Computed values

[r2SCAN+rVV10 with HSE06 band edges] rock-salt InTe(111) on top of tetragonal BaCu2O2(100) (remark: this method failed a lab check: a barrier's change between two metals on one substrate): Schottky barrier Φ_n = 1.49 eV, Schottky barrier Φ_p = 1.10 eV
[r2SCAN+rVV10 with HSE06 band edges] BN(110) (zinc blende structure) covered by Ir(111): Schottky barrier Φ_n = 3.31 eV
[r2SCAN+rVV10 with HSE06 band edges] α-Ti3AlC2(0001) on top of zircon-type HfSiO4(101) (remark: this method failed a lab check: a barrier's change between two metals on one substrate): Schottky barrier Φ_n = 2.27 eV, Schottky barrier Φ_p = 5.02 eV
[r2SCAN with HSE06 band edges] Cr3Si on InAs(001) (remark: this method failed a lab check: a barrier's change between two contacts on one III–V crystal; this method failed a lab check: a barrier's change between two nitrides or other such compounds on Si or Ge): Schottky barrier Φ_n = -0.51 eV, Schottky barrier Φ_p = 0.76 eV
[r2SCAN+rVV10 with HSE06 band edges] hexagonal Ti(10-10) on top of orthorhombic GeSe(100) (remark: this method failed a lab check: a barrier's change between two metals on one substrate): Schottky barrier Φ_n = 0.76 eV, Schottky barrier Φ_p = 0.57 eV
[r2SCAN with HSE06 band edges] diamond(001) contacted by VB2 (remark: this method failed its lab check): Schottky barrier Φ_n = 4.35 eV, Schottky barrier Φ_p = 0.95 eV
[r2SCAN+rVV10 with HSE06 band edges] SrHfO3(001) (orthorhombic perovskite type) covered by La(111): Schottky barrier Φ_n = 0.99 eV
[r2SCAN with hybrid band edges] Sc0.8Zr0.2O1.6 in contact with GaN (remark: a learned potential made the glass; this method failed a lab check: barrier for electrons): electron injection barrier = 1.446 eV
[r2SCAN+rVV10 with HSE06 band edges] B2 HoMg(111) on top of trigonal MgAl2C2(0001) (remark: this method failed a lab check: a barrier's change between two metals on one substrate; 4f levels left out): Schottky barrier Φ_n = 1.52 eV, Schottky barrier Φ_p = 1.00 eV
[r2SCAN with HSE06 band edges] diamond(001) contacted by ScNi (remark: this method failed its lab check): Schottky barrier Φ_n = 3.94 eV, Schottky barrier Φ_p = 1.36 eV
[r2SCAN with HSE06 band edges] Si(001) contacted by TiSi2, with As segregated at the interface (remark: this method failed its lab check): Schottky barrier Φ_n = 0.33 eV, Schottky barrier Φ_p = 0.79 eV
[r2SCAN with HSE06 band edges] GaSb(001) contacted by CoSi2 (remark: this method failed a lab check: a barrier's change between two contacts on one III–V crystal; this method failed a lab check: a barrier's change between two nitrides or other such compounds on Si or Ge): Schottky barrier Φ_n = 0.39 eV, Schottky barrier Φ_p = 0.15 eV
[r2SCAN with HSE06 band edges] ScCo on Si(001) (remark: this method failed its lab check): Schottky barrier Φ_n = 0.18 eV, Schottky barrier Φ_p = 0.94 eV
[r2SCAN with hybrid band edges] amorphous Si0.7Al0.3O1.59N0.18 on GaN (remark: a learned potential made the glass; this method failed a lab check: barrier for electrons): electron injection barrier = 3.928 eV
[r2SCAN with HSE06 band edges] In2AsP(001) contacted by CoSi2 (remark: this method failed a lab check: a barrier's change between two contacts on one III–V crystal; this method failed a lab check: a barrier's change between two nitrides or other such compounds on Si or Ge): Schottky barrier Φ_n = 0.06 eV, Schottky barrier Φ_p = 0.69 eV
[r2SCAN with HSE06 band edges] Si(001) contacted by Zr5Si3, with Ga segregated at the interface (remark: this method failed its lab check): Schottky barrier Φ_n = 0.33 eV, Schottky barrier Φ_p = 0.79 eV